Computed values

* Ag2CuAuPd2Sn2 (Pm), 1 + 1 superlattice: DFT (PBEsol) N(E) within ~0.4 eV of E_F 0.352 states/eV per atom
* Cd4SSe2Te (Pmmm): DFT (PBEsol) N(E) within ~0.4 eV of E_F 0.237 states/eV per atom
* Al4NbRu2Ti (P-4m2): revPBE N(E) within ~0.4 eV of E_F 0.417 states/eV per atom
* CoCu4IrNi2 (Pm), (1,1) superlattice: DFT-LDA N(E) within ~0.4 eV of E_F 1.014 states/eV per atom, spin polarization near the Fermi level -32.62 %, maximum site-projected spin moment 1.366 μ_B
* Cd2SeTe (P4/nmm), (4,4) superlattice: DFT (PBEsol) (remark: doubtful: the k-mesh, or the interpolation on it, may be too coarse) N(E) within ~0.4 eV of E_F 0.264 states/eV per atom
* YTiC4 (Pmmm): DFT (PBEsol) N(E) within ~0.4 eV of E_F 0.261 states/eV per atom
* Pb4MnFeSe4Te2 (P3m1), 2 + 2 superlattice: DFT (PBEsol) N(E) within ~0.4 eV of E_F 0.455 states/eV per atom, spin polarization near the Fermi level -39.53 %, maximum site-projected spin moment 4.208 μ_B
* TaNbC (P3m1): DFT (PBEsol) N(E) within ~0.4 eV of E_F 0.388 states/eV per atom
* Ag2MnCoO4 (P-3m1), 1 + 1 superlattice: DFT (PBEsol) N(E) within ~0.4 eV of E_F 0.346 states/eV per atom, spin polarization near the Fermi level -51.25 %, maximum site-projected spin moment 1.961 μ_B
* Ag2MgSnY2 (P3m1), (1,1) superlattice: DFT (PBE) N(E) within ~0.4 eV of E_F 0.733 states/eV per atom
* Heusler Co2MnSb: DFT (PBE) N(E) within ~0.4 eV of E_F 0.443 states/eV per atom, spin polarization near the Fermi level 8.83 %, maximum site-projected spin moment 3.474 μ_B
* HfN2Ti2Zr (P2_1), (2,2) superlattice: DFT (PBE) N(E) within ~0.4 eV of E_F 0.522 states/eV per atom
* rock salt aluminum monophosphide: DFT-LDA N(E) within ~0.4 eV of E_F 0.304 states/eV per atom
* epsilon-titanium(II) hydride: DFT (PBE) N(E) within ~0.4 eV of E_F 0.392 states/eV per atom
* Al2CoCu (P4/mmm): DFT (PBE) N(E) within ~0.4 eV of E_F 0.388 states/eV per atom, spin polarization near the Fermi level 0.23 %, maximum site-projected spin moment 0.506 μ_B
* In3Mg3Si2 (Pm): DFT (PBE) N(E) within ~0.4 eV of E_F 0.369 states/eV per atom